Calculated properties

At the HSE06 level, an O monovacancy in θ-Al2O3 [C2/m] (on the O site with 3 Al neighbours at a mean 1.83 Å, net spin 1 μB at charge +1 and 0 μB at charge 0, in a metastable form at charge 0) (remark: one charge is never the lowest (negative U)) shows a mass-weighted structural difference ΔQ = (Σ mi ΔR_i²)^½ between charge states +1 and 0 of 2.18 amu^½ Å and a maximum displacement of any atom between the q = +1 and q = 0 geometries of 0.26 angstrom.

According to HSE06, vanadium substituting for Y in cubic Y2O3 [Ia-3] (on the Y site with 6 O neighbours at a mean 2.28 Å, net spin 0 μB at charge +2 and 1 μB at charge +1) has a mass-weighted structural difference ΔQ = (Σ mi ΔR_i²)^½ between charge states +2 and +1 of 3.21 amu^½ Å and a maximum displacement of any atom between the q = +2 and q = +1 geometries of 0.22 angstrom.

At the DD-r²SCAN level, Ni on Ti's site in anatase TiO2 [I41/amd] (net spin 0 μB at charge 0 and 1 μB at charge -1) (remark: the same atoms are lower as another defect) shows a mass-weighted structural difference ΔQ = (Σ mi ΔR_i²)^½ between charge states 0 and -1 of 1.35 amu^½ Å and a maximum displacement of any atom between the q = 0 and q = -1 geometries of 0.10 angstrom.

At the DD-r²SCAN level, Re on Ga's site in beta-Ga2O3 [C2/m] (on the Ga site with 6 O neighbours at a mean 2.00 Å, net spin 2 μB at charge +2 and 3 μB at charge +1) shows a mass-weighted structural difference ΔQ = (Σ mi ΔR_i²)^½ between charge states +2 and +1 of 1.67 amu^½ Å and a maximum displacement of any atom between the q = +2 and q = +1 geometries of 0.11 angstrom.

At the DD-r²SCAN level, an O monovacancy adjacent to Ag substituting for Zn in zincite (ZnO) (net spin 0 μB at charge +1 and 1 μB at charge 0) (remark: one charge is never the lowest (negative U)) shows a mass-weighted structural difference ΔQ = (Σ mi ΔR_i²)^½ between charge states +1 and 0 of 7.19 amu^½ Å and a maximum displacement of any atom between the q = +1 and q = 0 geometries of 0.43 angstrom.

According to r2SCAN, vanadium (V, which isn't a vacancy) on C's site in C [Fd-3m] (net spin 1 μB at charge 0 and 2 μB at charge -1) has a mass-weighted structural difference ΔQ = (Σ mi ΔR_i²)^½ between charge states 0 and -1 of 0.23 amu^½ Å and a maximum displacement of any atom between the q = 0 and q = -1 geometries of 0.02 angstrom.

According to HSE06, a substitutional Se dopant adjacent to a substitutional Ge dopant in c-Si (net spin 1 μB at charge +1 and 0 μB at charge 0) has a mass-weighted structural difference ΔQ = (Σ mi ΔR_i²)^½ between charge states +1 and 0 of 0.36 amu^½ Å and a maximum displacement of any atom between the q = +1 and q = 0 geometries of 0.02 angstrom.

According to HISS, a Cu interstitial defect adjacent to Sc substituting for Hf in monoclinic HfO2 [P21/c] (net spin 0 μB at charge 0 and 1 μB at charge -1, in a metastable form at charge 0) (remark: one charge is never the lowest (negative U)) has a mass-weighted structural difference ΔQ = (Σ mi ΔR_i²)^½ between charge states 0 and -1 of 3.16 amu^½ Å and a maximum displacement of any atom between the q = 0 and q = -1 geometries of 0.19 angstrom.

At the HISS level, a F interstitial defect adjacent to a Si monovacancy in 4H-SiC (on the hexagonal site of Si, net spin 0 μB at charge +1 and 1 μB at charge 0) (remark: the same atoms are lower as another defect; the spin is unsure) shows a mass-weighted structural difference ΔQ = (Σ mi ΔR_i²)^½ between charge states +1 and 0 of 1.34 amu^½ Å and a maximum displacement of any atom between the q = +1 and q = 0 geometries of 0.24 angstrom.

According to DD-r²SCAN, a N self-interstitial adjacent to In substituting for Ga in alpha-GaN (net spin 2 μB at charge +1 and 1 μB at charge 0, in a metastable form at charge 0) (remark: the pair isn't bound at some charges) has a mass-weighted structural difference ΔQ = (Σ mi ΔR_i²)^½ between charge states +1 and 0 of 3.58 amu^½ Å and a maximum displacement of any atom between the q = +1 and q = 0 geometries of 0.49 angstrom.

At the HSE06 level, the O interstitial near the SiO2/Si(001) interface (model 3) (0.1 Å into the Si from interface 1, bonded to 2 Si at charge 0, bonded to 2 Si at charge -2) (remark: one site in one model; a metastable level; its rebonding leaves an atom further out short of a bond; this method missed its lab check) shows a mass-weighted atomic displacement on charge capture or emission, ΔQ (-1/-2) of 2.7 amu^½ Å.

According to DD-r²SCAN, Au substituting for Ge in rutile GeO2 [P42/mnm] (net spin 0 μB at charge +1 and 1 μB at charge 0, in a metastable form at charge 0) has a mass-weighted structural difference ΔQ = (Σ mi ΔR_i²)^½ between charge states +1 and 0 of 1.41 amu^½ Å and a maximum displacement of any atom between the q = +1 and q = 0 geometries of 0.15 angstrom.